First-principles data

Crystal	Symmetry	Method	Remark	Magnetic moment [μB per atom]
monoclinic Ge3Te2Cl6	P2_1/c, #14	r2SCAN+rVV10	-	0.00
cubic TlBiTiSnO6	F-43m, #216	r²SCAN	-	0.00
orthorhombic Zn5(CN2)4(OH)F	Imm2, #44	r2SCAN+rVV10	-	0.00
monoclinic NaDy3Mn4B16	Pm, #6	r²SCAN	4f moments left out	0.00
cubic LaMn	Pm-3m, #221	r²SCAN	-	1.94
tetragonal KAg2PS4	I-42m, #121	revTPSS	-	0.00
tetragonal LaSnSe	P4/nmm, #129	rev-vdW-DF2	-	0.00
monoclinic MnBeB3	Cm, #8	r²SCAN	-	0.00
Ac2S3	R-3c	r²SCAN	-	0.00
trigonal mercuric iodate (Hg(IO3)2)	P3, #143	r2SCAN+rVV10	-	0.00
cubic dititanium carbide	-	r²SCAN	-	0.00
rhombohedral ZnBeTe2	R3m, #160	r²SCAN	-	0.00
baddeleyite-type niobium oxynitride	-	r2SCAN+rVV10	-	0.00
trigonal LuHfIr6Te4	P-3m1, #164	r2SCAN+D4	-	0.00
monoclinic CaBi2O4	C2/m, #12	r2SCAN+rVV10	-	0.00
cubic Ta3Zn3C	Fd-3m, #227	r²SCAN	-	0.00
rhombohedral Li3Nb3MoRu4Ge4	R3m, #160	HSE	-	0.00
SrNi7Co6O18	P-1	r2SCAN+U	-	0.00
rhombohedral Lu2ZnS4	R-3m, #166	r²SCAN	-	0.00
orthorhombic Zn2GeSiAs4	P222_1, #17	HSE	-	0.00
cubic Co2AlGe	Fm-3m, #225	r²SCAN	-	0.34
rhombohedral ordered Mg0.125Cd0.875Te2	R-3, #148	r2SCAN+rVV10	-	0.00
orthorhombic NaLi3Be2F8	Pmma, #51	r²SCAN	-	0.00
CaYSbS	R3m	rev-vdW-DF2	-	0.00